Computed values

| Compound | System | Theory | Remark | log10 of the reaction rate per bond in 1/s from the Eyring equation at 80 °C with 1 M etchant |
|---|---|---|---|---|
| breaking of the Ga-P bond in a cluster model of GaP, Ga(OH)2(H2O)-PH2, on reaction with OH⁻ in the aqueous phase | no further explicit waters, etchant at 1 mol/L, hydrolysis | DLPNO-CCSD(T)/CBS//B3LYP-D4 plus ωB97M-V/SMD solvation | this method missed its lab check; the change with temperature is unreliable; the metal has fewer neighbors than in many solids, so may react far more easily than its film; the metal may hold too few waters; with so few waters the separated reactants lie too high, so the etchant seems too reactive; ωB97M-V's barriers on metals are below measured ones | -1.9 |